Computed values

Calculations on perovskite CaNbO₃ with r2SCAN yield a formation energy of -3.06 eV per atom.
With r²SCAN+rVV10, we obtain for KNaTe [Pnma] a formation energy of -1.21 eV per atom.
With r2SCAN, we obtain for α-CdCrO₄ a formation energy of -1.71 eV per atom.
Calculations on ZrP2S7 [Fddd] with r²SCAN+rVV10 yield a formation energy of -0.74 eV per atom.
With r²SCAN+U, we obtain for tetragonal LuCrO₄ [#98] a formation energy of -2.75 eV per atom.
With r2SCAN, we obtain for NiAs-type TiSe [#194] a formation energy of -1.25 eV per atom. In the lab, TiSe (phase not stated) shows a formation enthalpy of -222 kJ/mol (298.15 K, provisional value, uncertainty 42 kJ/mol, phase homogeneity range uncertain, calorimetry).
Calculations on trigonal EuZn₂As₂ [#164] with r2SCAN yield a formation energy of -0.82 eV per atom.
Calculations on rhombohedral Li₈SnO₆ [#148] with r2SCAN yield a formation energy of -2.03 eV per atom.
Calculations on cubic YBi₁₂O₂₀ [#197] with r2SCAN yield a formation energy of -1.41 eV per atom.
Calculations on monoclinic La₂MgSnO₆ [#14] with r2SCAN yield a formation energy of -3.08 eV per atom.
Calculations on rhombohedral AgCrSe₂ [#160] with r2SCAN yield a formation energy of -0.54 eV per atom.
Calculations on cubic Ca₆ZrO₈ [#225] with r2SCAN yield a formation energy of -3.33 eV per atom.
With r2SCAN, we obtain for CuCN2 [Cmcm] a formation energy of 0.29 eV per atom.
Calculations on rhombohedral Mn₃PSe₈ [#166] with r²SCAN+rVV10 yield a formation energy of -0.52 eV per atom.
Calculations on hexagonal VW₃Se₈ [#187] with r²SCAN+rVV10 yield a formation energy of -0.67 eV per atom.
With r2SCAN, we obtain for Sr4CuZnW2O12 [P4/m] a formation energy of -2.60 eV per atom.
Calculations on tetragonal CuInGeS₄ [#82] with r2SCAN yield a formation energy of -0.55 eV per atom.
Calculations on monoclinic Cu₂SiSe₃ [#9] with r2SCAN yield a formation energy of -0.35 eV per atom.
Calculations on orthorhombic Rb₂CuBr₃ [#62] with r²SCAN+rVV10 yield a formation energy of -1.45 eV per atom.
Calculations on tetragonal Cs₂YbCl₄ [#139] with r²SCAN+rVV10 yield a formation energy of -2.53 eV per atom.
With r²SCAN+U, we obtain for trigonal SrFeIrO₆ [#149] a formation energy of -1.58 eV per atom.
With r2SCAN, we obtain for orthorhombic TiTa₂C₃ [#71] a formation energy of -0.85 eV per atom.
With r²SCAN+rVV10, we obtain for orthorhombic As₂Se₅ [#43] a formation energy of -0.04 eV per atom.
With r2SCAN, we obtain for cubic Ba₂RhNbO₆ [#225] a formation energy of -2.67 eV per atom.
With r2SCAN, we obtain for triclinic CaBiO(PO₄) [#2] a formation energy of -2.52 eV per atom.
With r2SCAN, we obtain for La3BO3N2 [Pnma] a formation energy of -2.73 eV per atom.
With r²SCAN+rVV10, we obtain for trigonal Bi₂In₂Se₅ [#164] a formation energy of -0.48 eV per atom.
Calculations on triclinic ZnTaO₃ [#2] with r2SCAN yield a formation energy of -2.39 eV per atom.
With r²SCAN+rVV10, we obtain for monoclinic In₂Te₃ [#9] a formation energy of -0.41 eV per atom. When In2Te3 (F-43m) is measured, the formation enthalpy is -45.8 kcal/mol (298 K).
With r²SCAN+rVV10, we obtain for NbSe2Cl2 [P-1] a formation energy of -1.17 eV per atom.
With r²SCAN+rVV10, we obtain for orthorhombic ordered Cd₀.₆Zn₀.₄Te₀.₂Se₀.₈ [#44] a formation energy of -0.70 eV per atom.
With r²SCAN+U, we obtain for orthorhombic Fe₂Al₄Si₅O₁₈ [#66] a formation energy of -2.99 eV per atom. Experiment gives it a formation enthalpy of -8471 kJ/mol (ferrocordierite, 298 K).